crystal  symmetry  functional  formation energy [eV/atom]
Ca5CAs2  P-62m  DFT-r2SCAN  -0.82